DFT results

formula & space group & system & method & remark & result & observed \\
\hline
KMnO₂ & C2/m & - & r²SCANh & - & calculated bandgap energy 3.43 eV & - \\
triclinic ReAuPb$_2$O$_6$ & P-1 & species: O2, start: crystal & DFT (r2SCAN) & the crystal is unstable & O$_2$ release energy 0.42 eV per molecule & - \\
rhombohedral Tl$_3$SbS$_3$ & R3m & - & HSEsol & - & calculated minimum direct energy gap 1.04 eV; bandgap calculated with spin–orbit coupling (SOC) 0.86 eV; theoretical density 7.18 g/cm3; E$_{hull}$ (compound itself excluded from the hull) 52 meV atom⁻¹ & band gap 1.48 eV (direct) \\
monoclinic AlFeLa$_2$O$_6$ & P2$_1$/c & - & r²SCAN+U & - & maximum magnetic moment on an individual atom 3.92 μB; saturation magnetization 0.00 T; lowest energy among non-FM spin configurations, referenced to FM -177 meV per magnetic atom & - \\
Mg2Ag & I4/mmm & - & DFT (r2SCAN) & - & magnetization M 0.00 μ_B/atom & - \\
triclinic CrLi$_2$O$_3$ & P-1 & - & r²SCAN+U & - & calculated minimum direct energy gap 1.64 eV & - \\
cubic AgCs$_2$SbBr$_6$ & - & - & DFT (r2SCAN) & - & bulk modulus B 25 GPa & - \\
rhombohedral V$_2$Ba$_3$S$_8$ & R-3m & - & DFT (PBE) & - & theoretical density 3.70 g/cm3; E$_{hull}$ (compound itself excluded from the hull) -51 meV atom⁻¹; cohesive energy 4.61 eV/atom & - \\